When ordered In0.25Al0.75S (No. 186) is calculated with TASK, the m_e* is 0.67 mₑ.
We ran GFN1-xTB (tight binding) on BeTe (F-43m) (+1% uniaxial strain along [001]) and found that its E(ε) − E(0) is 0.711 meV/atom and its uniaxial stress (+ tensile, − compressive) is 1.079 GPa.
We ran PBEsol on Pb5SnIr6 (No. 155) and found that its V/N is 20.5 Å³/atom.
We ran HSE06 on ordered MgS0.5Te0.5 (No. 160) and found that its V/N is 27.8 Å³/atom.